r²SCAN+rVV10 run on TaS3 (P21/m), at 600 K finished: lattice thermal conductivity (κl) along [100] = 1.5 W/m·K, phonon thermal conductivity along b = 5.8 W/m·K, lattice thermal conductivity along the c axis = 1.5 W/m·K
r2SCAN run on Ge7Si9 (Pm, monoclinic) finished: static dielectric constant ε0 = 13.1
r2SCAN run on Zr3O3N2 (Cmc21) finished: Kurtz–Perry effective second-harmonic generation coefficient dKP = 4.42 pm/V, max. d_SHG (all polarizations parallel) = 6.47 pm/V, nonlinear optical Miller delta δM = 0.050 pm/V
r²SCAN+SOC run on ScCu4In (F-43m), holes (remark: The undoped crystal's own electrons and holes change the coefficient by 10 μV/K or more up to 10²¹ per cm³ at 300 K, up to 10²¹ at 600 K and up to 10²¹ at 900 K, and the second set's often at heavier doping and lower temperature too. Those values hang on the overlap, and on giving electrons and holes the same relaxation time. r2SCAN can close a real gap. HSE06 gives these bands no gap) finished: Seebeck coefficient S at T = 900 K and doping concentration 1e+18 cm⁻³ = 20 μV K⁻¹, Seebeck coefficient S at T = 900 K and doping concentration 1e+19 cm⁻³ = 21 μV K⁻¹, Seebeck coefficient S at T = 900 K and doping concentration 1e+20 cm⁻³ = 34 μV K⁻¹, Seebeck coefficient S at T = 900 K and doping concentration 1e+21 cm⁻³ = 97 μV K⁻¹
HSE06+SOC run on Zn2TeSe (P-4m2, tetragonal), n-type carriers finished: Seebeck coefficient S at room temperature and doping concentration 1e+18 cm⁻³ = -244 μV K⁻¹, Seebeck coefficient S at room temperature and doping concentration 1e+19 cm⁻³ = -88 μV K⁻¹, Seebeck coefficient S at room temperature and doping concentration 1e+20 cm⁻³ = -25 μV K⁻¹
r2SCAN run on Ag2AuAlF6 (C2/m, monoclinic) finished: centroid of the Ag-projected phonon DOS = 97 cm⁻¹, centroid of the Au-projected phonon DOS = 96 cm⁻¹, centroid of the Al-projected phonon DOS = 443 cm⁻¹, centroid of the F-projected phonon DOS = 307 cm⁻¹
r²SCAN+SOC run on SrTiSiO5 (C2/c, monoclinic), holes finished: max. power factor/τ (T = 300 K) = 16 ×10¹⁰ W/(m K² s), max. power factor/τ (T = 600 K) = 29 ×10¹⁰ W/(m K² s), max. power factor/τ (T = 900 K) = 32 ×10¹⁰ W/(m K² s)
r2SCAN run on Zn4P6ON12 (I-43m) (remark: signs depend on the cell's orientation) finished: piezoelectric matrix element e14 (stress-charge form) = 0.09 C m⁻²
r²SCAN+rVV10 run on Ca3P2 (C2/m, monoclinic), for T = 300 K finished: lattice thermal conductivity along the a axis within a single 100 nm grain = 1.9 W/m·K, grain-interior phonon thermal conductivity parallel to b at 100 nm grain size = 2.1 W/m·K, intragrain lattice thermal conductivity along c for a grain size of 100 nm = 2.0 W/m·K
r²SCAN+rVV10 run on SnSiO3 (R-3, rhombohedral) finished: average on-site IFC (Sn) = 191 N/m, average on-site IFC (Si) = 509 N/m, average on-site IFC (O) = 311 N/m
r²SCAN+rVV10 run on K2CuSb (Cmcm, orthorhombic) (remark: has imaginary modes; without LO-TO splitting) finished: highest phonon wavenumber at q = 0 (without LO–TO splitting) = 248 cm⁻¹
r2SCAN run on SiO2 (C222_1, orthorhombic) (remark: signs depend on the cell's orientation) finished: electronic contribution to the Pockels coefficient r41 = 0.15 pm/V, electronic contribution to the Pockels coefficient r63 = 0.15 pm/V, electronic contribution to the Pockels coefficient r52 = 0.15 pm/V
r2SCAN run on AgTaWO6 (R3), at 300 K finished: phononic part of the thermal conductivity = 4.6 W/m·K, monoisotopic lattice thermal conductivity = 4.6 W/m·K, lattice thermal conductivity including grain-boundary scattering (100 nm grains) = 4.1 W/m·K, lattice thermal diffusivity = 1.8 mm²/s, constant-volume heat capacity = 2.51 MJ/(m³ K), mode-heat-capacity-weighted average anharmonic linewidth as a percentage of frequency = 3.0
r²SCAN+rVV10 run on AgVP2S6 (P2/c) finished: root mean square displacement (RMSD) of P along the crystallographic a axis at 298 K = 0.121 Å, root-mean-square displacement of phosphorus atoms along b at 298 K = 0.096 Å, P c-axis RMS displacement at 298 K = 0.095 Å, root mean square displacement (RMSD) of S along the crystallographic a axis at 298 K = 0.141 Å, root-mean-square displacement of sulfur atoms along b at 298 K = 0.117 Å, S c-axis RMS displacement at 298 K = 0.111 Å
r²SCAN+SOC run on Cu2HgGeTe2S2 (Fmm2, orthorhombic), holes (remark: The undoped crystal's own electrons and holes change the coefficient by 10 μV/K or more up to 10²⁰ per cm³ at 300 K, up to 10²⁰ at 600 K and up to 10²¹ at 900 K, and the second set's often at heavier doping and lower temperature too. Those values, of which some even have their sign reversed, hang on the overlap, and on giving electrons and holes the same relaxation time. r2SCAN can close a real gap. HSE06 gives these bands a gap of 0.40 eV) finished: max. power factor/τ (T = 300 K) = 18 ×10¹⁰ W/(m K² s), max. power factor/τ (T = 600 K) = 41 ×10¹⁰ W/(m K² s), max. power factor/τ (T = 900 K) = 56 ×10¹⁰ W/(m K² s)
HSE06+SOC run on La2Ag2O2TeSe (P4mm, tetragonal), holes finished: peak τ-scaled power factor σS²/τ at room temperature under the constraint abs(S) ≥ 100 μV K⁻¹ = 3.9 ×10¹⁰ W/(m K² s), peak τ-scaled power factor σS²/τ at 600 K under the constraint abs(S) ≥ 100 μV K⁻¹ = 21 ×10¹⁰ W/(m K² s)